Relaxed structures from a DFT study of an O vacancy near the interface of orthorhombic HfO2(100) on amorphous Al2O3

They can include metastable forms and reference structures, such as a clean host or a free molecule. Learned potentials proposed many of the starting structures, and made any amorphous part.

A periodic cell (Al54Hf50O180, charge +2), relaxed in HSE06:
284
Lattice="11.2608 0 0 0.0512 11.2991 0 0 0 24.4026" pbc="T T T"
O 6.188 1.577 0.132
O 7.092 3.959 0.088
O 7.495 8.663 0.092
O 4.53 10.686 0.114
O 1.408 3.402 0.193
O 8.604 6.116 0.174
O 3.626 8.132 0.157
O 4.668 4.466 0.264
O 10.031 10.075 0.326
O 8.911 2.195 0.475
O 11.101 6.495 0.511
O 1.872 10.984 0.48
Hf 6.399 11.068 0.983
Hf 4.142 6.352 1.076
Hf 1.907 1.667 1.156
Hf 8.83 4.27 1.154
Hf 11.053 8.368 1.2
Hf 1.068 5.085 1.425
Hf 5.527 3.032 1.487
Hf 7.53 7.224 1.512
Hf 3.251 9.701 1.493
Hf 9.837 0.642 1.559
O 3.774 1.809 1.833
O 8.156 10.907 1.966
O 10.602 4.048 2.076
O 1.531 8.585 2.059
O 5.9 6.205 2.243
O 9.43 7.934 2.398
O 0.431 1.169 2.498
O 2.793 5.654 2.529
O 5.084 10.204 2.492
O 7.297 3.433 2.582
O 6.053 1.221 2.705
O 1.629 3.41 2.777
O 8.336 5.678 2.783
O 3.843 7.996 2.751
O 10.555 10.257 2.811
O 0.396 6.381 3.118
O 7.091 8.543 3.118
O 2.649 10.921 3.126
O 9.37 1.781 3.215
O 4.877 3.959 3.236
Hf 4.333 0.667 3.724
Hf 8.783 9.659 3.69
Hf 11.103 2.922 3.771
Hf 2.102 7.431 3.78
Hf 6.572 5.144 3.856
Hf 7.531 1.871 4.088
Hf 3.058 4.107 4.115
Hf 9.848 6.379 4.069
Hf 5.314 8.648 4.099
Hf 0.805 10.892 4.096
O 3.162 2.047 4.632
O 0.945 8.857 4.639
O 7.69 11.1 4.625
O 9.946 4.348 4.661
O 5.434 6.611 4.721
O 0.146 1.331 5.123
O 2.405 5.86 5.134
O 9.179 8.12 5.065
O 4.669 10.402 5.123
O 6.897 3.58 5.201
O 5.772 1.344 5.352
O 1.288 3.589 5.375
O 8.052 5.858 5.367
O 3.546 8.133 5.378
O 10.321 10.377 5.383
O 8.789 2.077 5.828
O 11.068 6.597 5.808
O 6.574 8.871 5.824
O 2.067 11.093 5.84
O 4.297 4.33 5.86
Hf 1.931 1.835 6.377
Hf 8.694 4.123 6.39
Hf 4.2 6.39 6.399
Hf 10.959 8.646 6.363
Hf 6.473 10.907 6.373
Hf 9.934 0.655 6.7
Hf 5.458 2.912 6.737
Hf 0.962 5.181 6.709
Hf 7.715 7.441 6.706
Hf 3.245 9.706 6.736
O 3.75 1.756 7.294
O 10.52 4.042 7.285
O 6.028 6.295 7.284
O 1.527 8.576 7.271
O 8.282 10.811 7.276
O 0.455 1.176 7.726
O 2.729 5.701 7.73
O 9.482 7.984 7.711
O 7.233 3.466 7.782
O 5.037 10.226 7.801
O 6.107 1.2 7.994
O 1.605 3.433 7.987
O 8.393 5.706 7.968
O 3.884 7.982 8.01
O 10.629 10.216 7.98
O 9.36 1.802 8.456
O 4.883 4.025 8.499
O 0.386 6.319 8.454
O 7.142 8.531 8.493
O 2.688 10.808 8.507
Hf 4.347 0.649 9.017
Hf 11.047 2.921 8.979
Hf 6.579 5.208 9.007
Hf 2.096 7.437 8.983
Hf 8.841 9.717 9.014
Hf 3.062 4.086 9.317
Hf 9.826 6.408 9.313
Hf 0.821 10.848 9.29
Hf 7.543 1.927 9.363
Hf 5.351 8.629 9.408
O 3.183 2.051 9.919
O 5.32 6.575 9.871
O 0.934 8.836 9.879
O 7.691 11.169 9.907
O 9.989 4.396 9.958
O 0.165 1.288 10.293
O 2.408 5.811 10.273
O 9.236 8.127 10.316
O 6.884 3.646 10.386
O 8.003 5.928 10.529
O 4.723 10.397 10.514
O 1.265 3.545 10.582
O 10.314 10.418 10.584
O 5.713 1.396 10.652
O 3.507 8.155 10.686
O 8.805 2.149 11.074
O 6.652 8.911 11.138
O 11.037 6.639 11.213
O 2.097 11.043 11.188
O 4.228 4.314 11.262
Hf 1.865 1.748 11.524
Hf 8.588 4.234 11.623
Hf 4.071 6.367 11.599
Hf 10.978 8.7 11.597
Hf 6.544 10.939 11.638
Hf 0.849 5.064 11.844
Hf 9.971 0.759 11.946
Hf 7.826 7.435 11.98
Hf 5.359 2.85 12.1
Hf 3.346 9.708 12.068
O 5.879 6.68 12.424
O 8.424 10.847 12.504
O 10.426 4.168 12.609
O 3.489 1.861 12.736
O 1.498 8.724 12.651
O 2.287 6.054 12.815
O 0.363 1.517 12.892
O 9.419 8.357 12.895
O 7.037 3.606 12.973
O 6.411 1.19 13.128
O 8.397 5.734 13.066
O 10.885 10.339 13.25
O 1.442 3.643 13.425
O 3.92 7.842 13.414
O 5.311 10.212 13.377
O 9.354 1.954 13.698
Al 10.92 2.947 13.805
Al 9.203 9.919 13.807
Al 5.64 7.451 14.04
O 2.833 10.41 13.959
Al 7.717 2.436 14.139
Al 2.872 2.872 14.072
O 7.339 7.981 14.055
Al 1.164 9.79 14.119
O 4.406 3.67 14.168
Al 2.482 7.08 14.208
Al 6.273 0.156 14.607
Al 7.702 5.383 14.632
O 5.978 5.835 14.887
Al 4.228 9.839 14.972
O 7.864 10.492 15.018
O 1.543 8.222 15.203
O 8.118 3.83 15.316
Al 4.537 4.954 15.298
O 6.926 1.597 15.444
O 3.037 5.905 15.45
Al 8.509 7.953 15.352
O 9.888 9.039 15.38
O 5.173 8.335 15.524
O 2.131 2.284 15.613
O 10.789 3.496 15.611
O 0.764 10.824 15.623
O 5.061 11.184 15.825
O 8.673 6.329 15.87
Al 1.738 0.708 16.394
O 3.192 9.832 16.509
Al 0.922 3.219 16.607
Al 9.269 3.686 16.634
Al 10.927 9.826 16.561
Al 8.166 10.318 16.757
Al 2.179 8.498 16.882
O 7.773 8.547 16.931
O 4.408 4.626 17.031
Al 6.013 7.976 17.029
Al 7.283 1.832 17.102
O 9.038 2.07 17.327
O 1.258 4.768 17.433
Al 2.944 5.556 17.422
O 9.756 10.785 17.383
O 0.532 1.687 17.523
Al 4.366 10.851 17.484
O 6.569 6.339 17.571
O 7.175 0.151 17.698
O 0.689 9.017 17.733
O 2.766 0.598 17.79
O 6.497 3.112 17.84
Al 8.517 6.475 17.752
O 3.04 7.274 17.767
O 5.347 9.29 17.944
Al 5.892 4.685 17.978
O 9.039 4.779 18.012
O 10.282 6.963 18.227
Al 10.085 1.002 18.404
Al 0.252 5.716 18.649
O 4.982 0.222 19.021
Al 1.598 1.079 19.085
Al 11.258 8.229 19.212
O 3.117 5.304 19.31
O 0.128 0.039 19.445
Al 6.859 0.081 19.432
O 1.199 6.957 19.5
Al 5.064 9.096 19.641
O 1.671 2.798 19.721
O 5.777 4.787 19.727
O 8.005 6.636 19.69
Al 3.08 7.137 19.743
O 10.121 2.215 19.775
O 3.289 9.069 19.813
O 8.776 0.191 19.886
O 10.851 4.724 19.919
O 5.027 7.362 19.853
Al 9.046 5.023 20.085
O 9.772 8.803 20.076
Al 3.045 3.852 20.258
Al 6.308 6.308 20.335
O 2.595 0.429 20.436
Al 4.324 0.987 20.444
O 6.777 1.562 20.38
O 4.374 2.729 20.373
O 8.026 3.673 20.408
O 6.433 9.961 20.355
Al 0.107 3.162 20.473
Al 8.557 1.962 20.636
Al 6.209 3.273 20.586
Al 10.238 10.508 20.562
Al 2.256 10.049 20.794
O 0.766 9.117 20.856
Al 8.887 7.633 21.157
O 9.271 5.954 21.634
O 3.023 7.158 21.785
O 4.897 0.238 21.947
O 2.48 4.295 21.921
O 7.713 8.645 22.005
O 6.417 6.173 22.07
Al 6.276 10.258 22.107
O 0.252 2.713 22.152
Al 0.274 8.178 22.345
O 10.317 10.594 22.312
O 8.726 2.039 22.402
O 6.169 3.435 22.36
O 0.47 6.421 22.398
O 2.833 9.997 22.447
O 5.298 8.816 22.516
Al 2.102 5.906 22.638
O 9.839 8.019 22.848
Al 3.632 8.46 22.848
Al 1.815 2.989 22.943
Al 6.589 7.711 23.089
Al 3.612 0.114 23.191
Al 10.05 6.016 23.324
O 2.752 1.61 23.385
Al 10.156 2.479 23.423
Al 6.018 4.936 23.424
Al 8.787 9.559 23.377
O 7.397 10.84 23.358
Al 7.317 2.457 23.458
O 10.034 4.231 23.792
O 0.817 8.961 23.785
Al 0.246 10.693 23.77
O 11.11 1.125 24.253
O 5.888 6.644 24.31
O 2.416 5.824 24.353

A periodic cell (Al54Hf50O180, charge +1, net moment 1 μB), relaxed in HSE06:
284
Lattice="11.2608 0 0 0.0512 11.2991 0 0 0 24.4026" pbc="T T T"
O 6.178 1.595 0.098
O 7.083 3.963 0.059
O 3.604 8.161 0.107
O 7.477 8.688 0.107
O 4.488 10.737 0.086
O 1.385 3.407 0.182
O 4.673 4.484 0.236
O 8.587 6.109 0.159
O 10.04 10.064 0.355
O 8.932 2.19 0.48
O 11.085 6.475 0.526
O 1.812 10.966 0.524
Hf 6.394 11.066 0.937
Hf 1.898 1.661 1.132
Hf 8.827 4.253 1.138
Hf 4.13 6.376 1.053
Hf 11.053 8.347 1.205
Hf 1.061 5.075 1.421
Hf 9.834 0.63 1.542
Hf 5.516 3.035 1.461
Hf 7.519 7.206 1.494
Hf 3.238 9.702 1.458
O 3.762 1.807 1.825
O 8.143 10.907 1.964
O 10.595 4.037 2.08
O 1.532 8.561 2.068
O 5.9 6.17 2.228
O 9.426 7.913 2.401
O 0.424 1.153 2.486
O 2.799 5.634 2.52
O 5.081 10.185 2.453
O 7.292 3.412 2.557
O 6.045 1.209 2.684
O 3.85 7.973 2.716
O 1.625 3.39 2.772
O 8.335 5.658 2.775
O 10.548 10.237 2.825
O 0.398 6.356 3.127
O 7.088 8.518 3.111
O 2.652 10.89 3.131
O 9.369 1.762 3.214
O 4.877 3.932 3.228
Hf 4.335 0.635 3.703
Hf 8.781 9.625 3.678
Hf 11.106 2.885 3.762
Hf 6.574 5.11 3.84
Hf 2.113 7.398 3.768
Hf 7.528 1.834 4.066
Hf 3.061 4.069 4.105
Hf 9.847 6.34 4.064
Hf 5.313 8.613 4.077
Hf 0.808 10.852 4.089
O 3.168 2.007 4.63
O 7.697 11.064 4.626
O 9.961 4.312 4.667
O 5.43 6.576 4.703
O 0.948 8.815 4.65
O 0.151 1.287 5.115
O 2.406 5.815 5.122
O 9.182 8.081 5.07
O 4.676 10.358 5.102
O 6.907 3.534 5.179
O 5.776 1.295 5.343
O 1.299 3.538 5.382
O 8.057 5.81 5.356
O 3.542 8.089 5.359
O 10.326 10.332 5.397
O 8.792 2.024 5.826
O 11.065 6.548 5.819
O 6.583 8.822 5.808
O 2.073 11.046 5.836
O 4.31 4.28 5.851
Hf 1.937 1.781 6.376
Hf 8.703 4.069 6.385
Hf 4.202 6.335 6.384
Hf 10.958 8.596 6.368
Hf 6.48 10.855 6.359
Hf 9.931 0.607 6.7
Hf 5.468 2.855 6.727
Hf 0.954 5.12 6.708
Hf 7.726 7.388 6.695
Hf 3.242 9.651 6.723
O 3.758 1.698 7.298
O 10.526 3.959 7.297
O 6.041 6.232 7.26
O 1.519 8.539 7.295
O 8.277 10.763 7.298
O 0.456 1.109 7.719
O 2.726 5.638 7.705
O 9.493 7.921 7.743
O 7.239 3.398 7.758
O 5.038 10.158 7.774
O 6.122 1.133 8
O 1.607 3.362 8.015
O 8.413 5.64 7.956
O 3.881 7.912 7.98
O 10.612 10.15 7.992
O 9.369 1.74 8.474
O 4.892 3.95 8.487
O 0.387 6.254 8.452
O 7.154 8.463 8.457
O 2.69 10.752 8.494
Hf 4.372 0.561 9.006
Hf 11.059 2.837 9.006
Hf 6.596 5.125 8.98
Hf 2.111 7.347 8.979
Hf 8.821 9.665 9.039
Hf 3.084 3.982 9.33
Hf 9.836 6.362 9.322
Hf 0.821 10.757 9.27
Hf 7.567 1.83 9.395
Hf 5.364 8.526 9.38
O 5.326 6.477 9.829
O 3.202 1.947 9.935
O 0.945 8.76 9.915
O 10.036 4.339 9.983
O 7.691 11.105 9.956
O 2.423 5.702 10.23
O 0.186 1.176 10.288
O 6.944 3.564 10.351
O 9.257 8.086 10.397
O 8.018 5.851 10.504
O 4.721 10.29 10.476
O 10.271 10.372 10.591
O 5.718 1.313 10.672
O 1.296 3.436 10.654
O 3.508 8.019 10.652
O 6.72 8.841 11.004
O 8.845 2.033 11.138
O 4.292 4.21 11.243
O 11.056 6.595 11.167
O 2.105 10.883 11.18
Hf 1.869 1.554 11.478
Hf 8.573 4.147 11.612
Hf 4.086 6.244 11.6
Hf 11.014 8.702 11.622
Hf 6.488 10.803 11.667
Hf 0.793 5.02 11.803
Hf 7.843 7.381 11.935
Hf 9.971 0.607 12.11
Hf 3.377 9.52 12.07
Hf 5.339 2.71 12.156
O 5.881 6.768 12.333
O 10.388 4.145 12.618
O 2.282 5.945 12.706
O 8.392 10.647 12.654
O 3.384 1.915 12.772
O 1.503 8.496 12.779
O 0.393 1.631 12.896
O 7.073 3.389 12.938
O 8.286 5.683 13.064
O 9.642 8.075 13.113
O 11.067 10.314 13.069
O 6.087 0.927 13.163
O 5.175 9.787 13.154
O 3.84 7.653 13.431
O 1.347 3.863 13.776
O 7.362 8.226 13.798
O 9.385 1.958 13.854
Al 10.893 2.982 13.859
Al 5.633 7.728 13.884
O 2.848 10.377 13.885
Al 2.22 7.136 14.024
Al 8.626 9.502 14.032
Al 2.877 2.93 14.097
O 4.411 3.758 14.132
Al 1.177 9.87 14.147
Al 7.89 2.718 14.324
Al 7.678 5.71 14.717
Al 6.348 0.347 14.796
O 5.918 6.031 14.796
Al 10.129 7.404 14.764
Al 4.208 9.896 14.966
Al 4.464 5.123 15.206
O 7.719 10.521 15.218
O 2.689 5.683 15.309
O 1.502 8.29 15.258
O 8.127 4.119 15.382
O 9.987 9.111 15.375
O 6.956 1.823 15.457
O 5.271 8.489 15.463
O 10.814 3.776 15.574
Al 1.264 4.332 15.641
O 0.819 11.024 15.584
O 4.943 0.015 15.746
O 2.134 2.585 15.68
O 8.865 6.617 15.717
Al 1.577 1.079 16.474
O 3.218 9.858 16.482
Al 10.996 10.014 16.552
Al 9.366 3.939 16.655
Al 2.184 8.577 16.919
Al 8.19 10.267 16.903
O 4.424 4.87 16.959
Al 6.105 8.123 16.979
Al 7.298 1.985 17.149
O 9.038 2.306 17.299
O 1.243 5.048 17.319
O 7.833 8.605 17.306
O 6.63 6.439 17.419
O 9.773 10.886 17.405
Al 4.299 10.965 17.436
Al 2.946 5.625 17.581
Al 8.534 6.86 17.649
O 7.245 0.29 17.69
O 2.771 0.733 17.723
O 0.417 1.435 17.748
O 3.088 7.346 17.738
O 0.716 9.169 17.761
O 6.417 3.215 17.858
Al 5.934 4.848 17.904
O 5.323 9.403 17.885
O 9 5.06 17.963
O 10.312 7.137 18.206
Al 10.017 1.165 18.296
Al 0.218 5.826 18.577
O 5.011 0.301 18.962
Al 1.636 1.125 19.122
Al 0.041 8.326 19.255
Al 6.856 0.13 19.4
O 3.142 5.368 19.366
O 1.224 6.998 19.438
Al 4.989 9.228 19.576
O 1.684 2.872 19.729
O 5.84 4.935 19.662
O 7.966 6.79 19.699
O 10.168 2.165 19.797
O 10.816 4.764 19.802
Al 3.056 7.257 19.785
O 4.985 7.49 19.85
O 3.21 9.194 19.807
O 8.797 0.229 19.884
O 0.526 11.169 19.913
Al 9.01 5.143 19.96
O 9.784 8.885 20.101
O 6.787 1.627 20.334
O 4.44 2.836 20.325
O 8.077 3.713 20.303
Al 3.056 3.888 20.271
Al 6.287 6.456 20.328
O 6.412 10.015 20.323
O 2.748 0.564 20.433
Al 4.428 1.087 20.415
Al 0.104 3.233 20.424
Al 6.249 3.382 20.478
Al 8.569 2.005 20.621
Al 10.226 10.563 20.623
Al 2.047 10.232 20.709
O 0.811 8.938 20.934
Al 8.871 7.691 21.133
O 9.269 5.992 21.571
O 3.01 7.187 21.789
O 4.972 0.316 21.937
O 2.515 4.305 21.946
O 7.702 8.707 22.016
O 0.23 2.777 22.122
O 6.384 6.251 22.064
Al 6.301 10.282 22.079
O 6.207 3.514 22.283
O 8.707 2.067 22.385
O 0.462 6.354 22.427
Al 0.272 8.11 22.38
O 2.758 10.104 22.388
O 10.256 10.57 22.372
O 5.266 8.888 22.522
Al 2.12 5.912 22.644
Al 3.568 8.56 22.792
Al 1.793 2.999 22.925
O 9.824 7.996 22.872
Al 3.635 0.163 23.102
Al 6.551 7.775 23.093
Al 10.018 6.005 23.289
O 2.73 1.62 23.398
Al 7.272 2.489 23.394
Al 10.149 2.484 23.404
Al 6.027 4.977 23.396
Al 8.803 9.576 23.38
O 7.399 10.861 23.368
O 10.001 4.231 23.776
O 0.815 8.929 23.805
Al 0.258 10.67 23.783
O 11.109 1.121 24.219
O 5.888 6.679 24.317
O 2.415 5.836 24.365

A periodic cell (Al54Hf50O180), relaxed in HSE06:
284
Lattice="11.2608 0 0 0.0512 11.2991 0 0 0 24.4026" pbc="T T T"
O 7.088 3.951 0.037
O 6.178 1.591 0.091
O 3.605 8.152 0.112
O 7.479 8.678 0.117
O 4.487 10.74 0.092
O 1.375 3.4 0.158
O 4.677 4.477 0.238
O 8.587 6.097 0.16
O 10.045 10.049 0.373
O 8.958 2.184 0.501
O 11.088 6.46 0.529
O 1.814 10.957 0.529
Hf 6.401 11.062 0.934
Hf 1.901 1.661 1.118
Hf 8.83 4.238 1.134
Hf 4.132 6.37 1.053
Hf 11.061 8.328 1.212
Hf 1.067 5.066 1.413
Hf 9.844 0.622 1.546
Hf 5.52 3.03 1.459
Hf 7.526 7.196 1.498
Hf 3.245 9.698 1.459
O 3.764 1.805 1.818
O 8.146 10.906 1.968
O 10.601 4.035 2.077
O 1.54 8.558 2.071
O 5.907 6.161 2.226
O 9.43 7.905 2.407
O 0.436 1.149 2.484
O 7.297 3.407 2.547
O 2.804 5.631 2.517
O 5.091 10.18 2.455
O 6.049 1.208 2.683
O 3.86 7.968 2.718
O 1.634 3.388 2.763
O 8.343 5.649 2.778
O 10.553 10.235 2.84
O 0.405 6.36 3.122
O 7.096 8.512 3.114
O 2.663 10.882 3.136
O 9.381 1.758 3.22
O 4.885 3.929 3.225
Hf 4.342 0.632 3.706
Hf 8.785 9.621 3.683
Hf 11.117 2.883 3.76
Hf 6.582 5.108 3.842
Hf 2.121 7.398 3.771
Hf 7.539 1.83 4.066
Hf 3.07 4.069 4.104
Hf 9.856 6.339 4.066
Hf 5.321 8.615 4.081
Hf 0.818 10.851 4.096
O 3.179 2.008 4.627
O 7.708 11.062 4.628
O 9.975 4.311 4.663
O 5.441 6.577 4.698
O 0.959 8.815 4.652
O 0.164 1.29 5.115
O 2.418 5.815 5.118
O 9.194 8.082 5.074
O 4.688 10.361 5.105
O 6.921 3.53 5.17
O 5.79 1.294 5.346
O 1.314 3.539 5.38
O 8.07 5.81 5.356
O 3.554 8.092 5.359
O 10.343 10.333 5.41
O 8.805 2.022 5.825
O 4.325 4.283 5.843
O 11.078 6.549 5.816
O 6.596 8.824 5.808
O 2.087 11.049 5.838
Hf 1.951 1.783 6.382
Hf 8.718 4.069 6.388
Hf 4.218 6.34 6.387
Hf 10.972 8.598 6.378
Hf 6.494 10.858 6.369
Hf 9.946 0.611 6.71
Hf 5.48 2.859 6.729
Hf 0.968 5.122 6.712
Hf 7.743 7.391 6.7
Hf 3.258 9.656 6.731
O 6.061 6.234 7.25
O 3.772 1.7 7.295
O 10.542 3.961 7.293
O 1.535 8.544 7.293
O 8.291 10.77 7.304
O 0.472 1.113 7.718
O 7.251 3.402 7.742
O 2.741 5.644 7.698
O 9.511 7.924 7.747
O 5.055 10.165 7.78
O 6.134 1.14 8.007
O 1.621 3.37 8.019
O 8.432 5.644 7.957
O 3.9 7.917 7.974
O 10.625 10.157 8.003
O 0.404 6.257 8.447
O 9.385 1.749 8.476
O 4.908 3.958 8.478
O 7.173 8.471 8.453
O 2.707 10.753 8.499
Hf 4.387 0.571 9.023
Hf 11.079 2.843 9.015
Hf 6.619 5.129 8.983
Hf 2.129 7.355 8.983
Hf 8.84 9.669 9.053
Hf 3.105 3.988 9.34
Hf 9.858 6.358 9.333
Hf 0.838 10.762 9.288
Hf 7.585 1.832 9.403
Hf 5.387 8.537 9.385
O 5.356 6.493 9.814
O 3.203 1.952 9.926
O 0.952 8.761 9.915
O 10.045 4.333 9.981
O 7.705 11.108 9.961
O 2.452 5.714 10.222
O 0.201 1.191 10.283
O 6.999 3.575 10.323
O 9.279 8.088 10.401
O 8.043 5.856 10.511
O 4.746 10.303 10.485
O 3.528 8.035 10.631
O 10.286 10.383 10.605
O 5.729 1.333 10.685
O 1.316 3.458 10.675
O 6.75 8.846 11.003
O 8.85 2.014 11.154
O 4.343 4.228 11.207
O 11.082 6.586 11.161
O 2.115 10.891 11.177
Hf 1.873 1.563 11.493
Hf 8.591 4.137 11.625
Hf 4.109 6.258 11.589
Hf 11.021 8.705 11.637
Hf 6.52 10.809 11.682
Hf 0.807 5.027 11.846
Hf 7.871 7.377 11.946
Hf 3.401 9.528 12.072
Hf 9.976 0.613 12.157
Hf 5.308 2.72 12.191
O 5.903 6.784 12.32
O 10.408 4.116 12.625
O 3.381 1.999 12.738
O 2.333 5.946 12.7
O 8.417 10.611 12.686
O 1.518 8.506 12.76
O 0.403 1.658 12.905
O 7.075 3.377 12.931
O 8.29 5.666 13.066
O 9.693 8.017 13.128
O 11.076 10.312 13.083
O 6.101 0.92 13.176
O 5.213 9.791 13.158
O 3.855 7.701 13.368
O 7.387 8.203 13.811
O 9.393 1.965 13.881
Al 10.923 2.987 13.928
O 1.327 3.94 13.893
Al 5.639 7.764 13.865
O 2.865 10.396 13.869
Al 2.23 7.191 13.995
O 4.372 3.816 14.108
Al 8.692 9.43 14.072
Al 2.843 2.937 14.157
Al 1.192 9.879 14.164
Al 7.883 2.722 14.333
Al 7.657 5.738 14.713
Al 6.389 0.315 14.798
O 5.904 6.072 14.777
Al 10.259 7.238 14.787
Al 4.211 9.925 14.971
Al 4.441 5.179 15.175
O 1.564 8.36 15.24
O 7.77 10.498 15.233
O 2.732 5.875 15.301
O 8.036 4.132 15.392
Al 0.848 5.086 15.368
O 10.015 8.997 15.391
O 6.97 1.799 15.465
O 2.3 2.092 15.491
O 5.252 8.499 15.454
O 10.735 3.87 15.564
O 0.771 10.928 15.609
O 8.859 6.591 15.729
O 5.057 11.284 15.778
Al 1.645 0.904 16.473
O 3.216 9.902 16.479
Al 9.307 3.992 16.634
Al 10.964 9.929 16.567
O 4.393 4.879 16.921
Al 2.195 8.603 16.911
Al 8.174 10.267 16.932
Al 6.082 8.119 16.971
Al 7.28 1.987 17.159
O 1.148 5.233 17.2
O 9.026 2.331 17.254
O 7.81 8.604 17.315
O 6.596 6.441 17.417
O 9.772 10.868 17.427
Al 2.889 5.65 17.473
Al 4.321 10.96 17.457
Al 8.51 6.863 17.634
O 7.262 0.299 17.734
O 0.464 1.392 17.72
O 2.778 0.647 17.818
O 3.075 7.367 17.754
O 0.716 9.137 17.782
O 6.391 3.212 17.873
Al 5.887 4.847 17.887
O 5.304 9.385 17.895
O 8.936 5.068 17.977
Al 10.064 1.212 18.172
O 10.27 7.142 18.243
Al 0.194 5.843 18.575
O 5.023 0.279 18.989
Al 1.632 1.094 19.139
O 3.082 5.339 19.284
Al 11.294 8.322 19.284
Al 6.859 0.106 19.446
O 1.196 6.984 19.472
Al 4.963 9.212 19.584
O 10.127 2.102 19.744
O 1.648 2.845 19.718
O 5.811 4.935 19.652
O 7.933 6.795 19.713
Al 3.032 7.236 19.743
O 10.789 4.726 19.759
O 3.19 9.186 19.819
Al 8.983 5.134 19.94
O 4.952 7.473 19.853
O 0.518 11.154 19.948
O 8.703 0.169 20.033
O 9.78 8.882 20.125
Al 3.02 3.878 20.225
O 6.747 1.63 20.344
O 4.411 2.833 20.304
O 8.066 3.694 20.302
Al 6.262 6.451 20.325
O 6.385 9.977 20.339
Al 4.422 1.082 20.424
Al 0.058 3.19 20.386
Al 6.225 3.379 20.449
O 2.738 0.564 20.488
Al 8.538 1.968 20.62
Al 10.199 10.566 20.645
Al 2.036 10.222 20.728
O 0.81 8.923 20.958
Al 8.856 7.68 21.125
O 9.27 5.982 21.555
O 3.01 7.161 21.79
O 4.977 0.31 21.949
O 2.492 4.286 21.918
O 7.705 8.699 22.031
O 0.196 2.749 22.095
O 6.376 6.247 22.063
Al 6.298 10.266 22.088
O 6.171 3.52 22.264
O 8.683 2.066 22.391
O 0.457 6.336 22.435
Al 0.267 8.092 22.392
O 2.757 10.081 22.406
O 10.258 10.548 22.396
O 5.264 8.875 22.541
Al 2.116 5.889 22.635
Al 3.565 8.535 22.789
Al 1.767 2.976 22.893
O 9.82 7.973 22.889
Al 3.629 0.151 23.098
Al 6.553 7.765 23.099
Al 10.012 5.993 23.28
O 2.716 1.609 23.392
Al 7.228 2.493 23.354
Al 10.133 2.469 23.404
Al 6.019 4.975 23.39
Al 8.809 9.561 23.388
O 7.396 10.846 23.381
O 9.997 4.22 23.768
O 0.815 8.91 23.817
Al 0.261 10.653 23.792
O 11.113 1.107 24.213
O 5.891 6.669 24.319
O 2.422 5.822 24.358
